crystal  symmetry  theory  E_above_hull [meV per atom]  cohesive energy of the solid [eV atom⁻¹]  density of states at the Fermi energy [per eV per atom]  bare electronic specific heat coefficient γ [mJ/(mol K²)]  ρ [g/cc]  SOC-corrected formation energy [eV atom⁻¹]
TiTa2O6  P-1  DFT (r2SCAN)  26  7.22  0.16  3.42  8.21  -3.038